DFT results

formula, symmetry, system, theory, minimum Ni-Ag distance [Å], Ni off-site displacement [Å]
Ag, Fm-3m, "In_Ag–Ni_Ag defect pair, 108-site supercell, pair separation 2.76 Å, lattice-site separation 2.90 Å, 4 common host neighbors", r2SCAN meta-GGA, 2.85, 0.03